{"compound": "Ti2Fe2Co2AlGa", "space_group": "#115", "system": "constrained to the Ti2Fe2Ir2AlGa lattice", "method": "DFT-r2SCAN", "Voigt–Reuss–Hill shear modulus [GPa]": 108.9, "E_VRH [GPa]": 256.6, "elastic stiffness c11 [GPa]": 278.8, "elastic stiffness c12 [GPa]": 58.45, "elastic stiffness c13 [GPa]": 61.80}
{"compound": "Pd3FePt4", "space_group": "#123", "system": "constrained to the Mn3FePt4 lattice", "method": "PET-OMat-S (machine-learned potential)", "Voigt–Reuss–Hill shear modulus [GPa]": 56.39, "E_VRH [GPa]": 145.4, "elastic stiffness c11 [GPa]": 154.8, "elastic stiffness c12 [GPa]": 61.89, "elastic stiffness c13 [GPa]": 122.6, "elastic stiffness c33 [GPa]": 198.4}
{"compound": "MnPt5", "space_group": "#38", "method": "PET-OMat-S (machine-learned potential)", "Voigt–Reuss–Hill shear modulus [GPa]": 51.38, "E_VRH [GPa]": 140.3, "maximum zone-centre phonon frequency ω_max of the modelled cell [cm^-1]": 190.8, "ν (Hill average)": 0.365, "aggregate compressional wave velocity VP [km s⁻¹]": 3.617, "aggregate shear-wave velocity VS [km s⁻¹]": 1.667}
{"compound": "Ni3Fe", "space_group": "#139", "method": "PET-OMat-S (machine-learned potential)", "Voigt–Reuss–Hill shear modulus [GPa]": 94.43, "E_VRH [GPa]": 238.8, "elastic stiffness c11 [GPa]": 238.6, "elastic stiffness c12 [GPa]": 133.8, "elastic stiffness c13 [GPa]": 131.7, "elastic stiffness c33 [GPa]": 250.9}